Simulation summary

interstitial H in amorphous In-Ga-Zn oxide (In:Ga:Zn = 1:1:2), 162-atom sample no. 6 / DD-PBE0 (remark: a learned potential made the glass; not checked against measurements) / thermodynamic transition level (+1/-1) below E<sub>C</sub> (most favorable site per charge state, only hydride configurations at q = -1): -0.37 eV / E<sub>CBM</sub> − ε(+1/-1), each charge state in its own ground-state site: -0.13 eV
bare Mo(110), reaction iPrOH → C3H7O* + H* (by C-H scission; iPrOH = isopropanol), 1.12 nm² cell, gas at 10 Pa / transition-state theory on r²SCAN+rVV10 (remark: this method missed its lab check on sticking probabilities; assumes that the H is carried off; with estimated vibrations) / common logarithm of the net per-site reaction rate in s⁻¹ at 150 °C, competition from other reactions ignored: 4.5 / common logarithm of the net per-site reaction rate in s⁻¹ at 250 °C, competition from other reactions ignored: 4.5 / common logarithm of the net per-site reaction rate in s⁻¹ at 350 °C, competition from other reactions ignored: 4.4 / common logarithm of the net per-site reaction rate in s⁻¹ at 450 °C, competition from other reactions ignored: 4.2
amorphous multicomponent oxide with In, Ga and Zn cations in a mole ratio of 2:1:2, Ga atom (bonded to 4 O; to 5 O without the defect; 3.30 Å from the defect) at an O vacancy holding one H (charge +1; as H on metal; the missing O was bonded to 1 In, 1 Ga and 2 Zn; nearest metals Zn at 2.0 Å, Zn at 2.0 Å, Ga at 2.2 Å, In at 2.9 Å and Zn at 3.1 Å) / DFT-r2SCAN (remark: not checked against measurements; a learned potential made the glass; includes a lasting rearrangement of the glass; without the cell's charged background, about 0.2 eV higher per unit of positive charge; with the core hole its sign may differ) / Ga 1s BE shift (initial state only) vs. mean Ga BE of the defect-free film: 0.33 eV / initial-state ΔBE(Ga 1s) vs. the same atom without the defect: 0.07 eV
the aqueous cleavage of the Si-O bond of SiF2-O in the ring SiF2O(SiH2O)2 (a cluster model of strained SiO2) by HF, 3 further explicit waters, etchant at 1 mol/L, associative path / r²SCAN-D4/SMD//B3LYP-D4 (remark: this method missed its lab check) / ΔG‡(25 °C, largest rise from reactants or any earlier minimum): 36.2 kJ/mol / log₁₀(k<sub>TST</sub>/s⁻¹) per bond (25 °C, [etchant] = 1 M): 6.5